CuPdTe2 in R3m; optB86b-vdW; volume 23.6 Å³/atom
RuAsP in Pmn21; HSE06; calculated band gap E_g 1.01 eV; vs measured: RuAsP (phase not stated): band gap 0.8 eV
FeB2 (iron diboride) in P63/mmc; r²SCAN; formation enthalpy -0.11 eV per atom
SrAg4Bi3MnCr15O56 in P1; r²SCAN; theoretical density 4.06 g cm⁻³; E_compound − E_competing phases 23 meV atom⁻¹; E_coh 4.56 eV per atom
SrAl2ThO6(02-21) surface in R32; r²SCAN; specific surface energy 1.37 J m-2
Co4Pt23 in P-31m; r²SCAN; bulk modulus B 252 GPa
Ti2Al4C5 in R-3m; r²SCAN; net spin moment 0.00 μB/atom
TaBr3 (tantalum tribromide) in Pm-3m; r²SCAN+rVV10; theoretical density 5.42 g cm⁻³; E_compound − E_competing phases 43 meV atom⁻¹; E_coh 4.19 eV per atom
ZnAl12 in P63/m; r²SCAN; net spin moment 0.00 μB/atom
KMnO2 in Cmcm; a learned potential, on slabs that it relaxed and DFT didn't; ⟨γ⟩_Wulff (MLIP-relaxed slabs, not DFT-relaxed) 0.38 J m-2; Wulff area fraction of the main facet family from slabs relaxed with a machine-learning potential but not with DFT 70 %; flatness of the Wulff polyhedron based on surface slabs relaxed only with a machine-learned force field 2.36; Wulff shape elongation (MLIP-relaxed slabs, no DFT relaxation) 1.96; sphericity Ψ of the Wulff construction from slabs optimized with a machine-learned interatomic potential and not with DFT 0.71
Li12Pt9Al26Si in P-3m1, (11-20) surface; r²SCAN+rVV10; specific surface energy 1.12 J m-2
ScTa3C3 in Cmcm; PBEsol; formation enthalpy -0.71 eV per atom